Calculated properties

When a surface O atom (bonded to 2 Hf; accepting an H bond from O; 0.3 Å below the surface's top heavy atom; one of 4 alike) of hydroxylated m-HfO2(001) slab with 7.6 bridge-bonded OH per nm² of surface is calculated with r2SCAN+rVV10, the O-Hf bond length (min) is 1.96 Å, the d_max(O–Hf) is 2.01 Å and the H-bond distance as acceptor, measured to the H on the donor O is 1.97 Å.